Formula & System & Functional & Result \\
\hline
Cl/Ge(001)-(2×1), Cl-covered everywhere but the reaction site & reaction SiH2(g) → SiH2* (addition to dangling bonds; the Si atom bridges the two sites) at the two atoms of one dimer (bare Ge and bare Ge), 2.56 nm² cell & r2SCAN+rVV10 & newly formed Si-Ge bond length in the product (shorter of two) 2.36 Å; bond length d_Si–Ge in the reaction product (longer of two new bonds) 2.37 Å \\
H/Si(001)-(2×1), H-covered everywhere but the reaction site & reaction SiH3CH3(g) → SiH2CH3* + H* (dissociative adsorption; SiH2CH3 goes to the Ge atom and H to the Si atom) at the two atoms of one dimer (bare Si and bare Ge), 2.36 nm² cell & r2SCAN+rVV10 & bond distance of the new Si-Ge bond in the product state 2.39 Å; bond distance of the new H-Si bond in the product state 1.49 Å \\